compound; space group; system; theory; remark; result
Cl substituting for Cu at the coincidence interface of Al-terminated θ-CuAl2(001) with Ti(0001); -; substituting on the most compressed Cu site, one solute atom per 1.08 nm², matched at 3:15 surface cells, rotated by 15°, Ti strained by 0.1% and -3.6%; DFT-r2SCAN; "not checked against measurements; an idealized interface, with no sites tried inside the Ti; the partner has distorted; the host has moments that may be an artifact; the interface was relaxed in a higher electronic state; the solute relaxes over 1 Å off that site"; segregation energy relative to a substitutional site in bulk CuAl2 (negative = favorable segregation) -2.34 eV
first transition state in the aqueous cleavage of the Si-Cl bond of Si(OSiH3)(OH)2-Cl (a cluster model of SiO2 with leftover Cl) by water (helped by HF); -; "3 further explicit waters, etchant at 1 mol/L, associative path; at this point: Si-O forms and H transfer"; B3LYP-D4/C-PCM; -; "internuclear distance of the scissile Si–Cl bond to the leaving group 2.159 Å; magnitude of the unstable-mode frequency 152 cm-1; length of the forming Si–O bond 2.352 Å; ∠(forming bond, bond to LG) 177 °"
amorphous In-Ga-Zn oxide (In:Ga:Zn = 1:1:4); -; "O atom (bonded to 4 Zn; 2.95 Å from the defect) at interstitial H (charge -1; as a hydroxyl; nearest metals Zn at 2.5 Å, Zn at 2.5 Å, Zn at 2.5 Å, Zn at 2.6 Å and Zn at 3.1 Å)"; HSE06 on r2SCAN geometries; "such values missed their lab check; a learned potential made the glass; metals trap two of the electrons, and in HSE06 such forms are almost never as stable as charge +1; the sign means little, as η is near 1"; C_Q(¹⁷O) 3.42 MHz
AlN; -; B interstitial, N_defect = 1e20 cm^-3, charge state +3, free-carrier scattering omitted; HSE06 (partly with r2SCAN force constants) + T-matrix and Boltzmann transport; "the same calculation in r2SCAN missed its lab check on dopants that give free carriers; the defect's scattering is probably a little low; from a small supercell, whose images affect the defect strongly"; "300 K lattice thermal conductivity k⊥c 132 W/m-K; c-axis lattice thermal conductivity κL at 300 K 131 W/m-K"
baddeleyite-type HfO2; -; Li–C complex (Li(i)–C(O)), global-minimum configuration found for each charge state; DFT-HSE06; "the supercell may bias an open shell's anisotropy; not checked against measurements"; "hydrostatic strain-induced shift in formation energy for charge state q = 0 at ΔV/V = -1.5% 141 meV; hydrostatic strain-induced shift in formation energy for charge state q = 0 at ΔV/V = +1.5% -139 meV; formation energy at -2% (001) biaxial strain relative to the unstrained crystal, q = 0 222 meV; formation energy at +2% (001) biaxial strain relative to the unstrained crystal, q = 0 -299 meV; formation energy change ΔE_form of the defect in charge state 0 (uniaxial stress ∥ [100], -1% strain) 69 meV; formation energy change ΔE_form of the defect in charge state 0 (uniaxial stress ∥ [100], +1% strain) -71 meV"
clean TiN(100) surface; -; "reaction WF6 → WF5* + F* at a full inhibitor layer of bis(dimethylamino)dimethylsilane (bound by SiMe2(NMe2)2 → SiC4H12N* + C2H6N*; 1.1 per nm²), less one molecule per cell,, simulation cell cross-section 1.78 nm²"; r2SCAN+rVV10; its electronic state is in doubt; "Bader charge on the reacting Ti atom in the transition state 1.89 e; Bader charge on the reacting W atom in the transition state 2.46 e; Bader charge on the reacting F atom in the transition state -0.75 e"
gas-phase reaction Zr(OtBu)4 + H2S → Zr(OtBu)3(SH) + tBuOH; -; -; transition-state theory on ωB97M(2)//PBE0-D3(BJ); "not checked against measurements; the saddle lies below the separated products; the barrier from the reactants' complex may be much higher"; "log10 of the effective first-order rate constant in s⁻¹ for 100 Pa of coreactant at 200 °C -1.2; log10 of the effective first-order rate constant in s⁻¹ for 100 Pa of coreactant at 300 °C -1.0; log10 of the effective first-order rate constant in s⁻¹ for 100 Pa of coreactant at 400 °C -0.8"
alpha-quartz SiO2; P3_221; Cu–C complex (Cu(i)–C(Si)), charge +2, spin 1/2, about C1 symmetry, nucleus: O with 2 Si at 1.62 to 1.64 Å, 2.49 Å from the atom with the most spin; DFT-HSE06; -; "¹⁷O principal hyperfine coupling constant (smallest in magnitude) -4.73 MHz; oxygen-17 hyperfine interaction tensor eigenvalue with the middle absolute value -4.81 MHz; largest-magnitude principal value of the ¹⁷O hyperfine tensor -10.2 MHz; core contribution to the ¹⁷O Fermi contact term 1.00 MHz"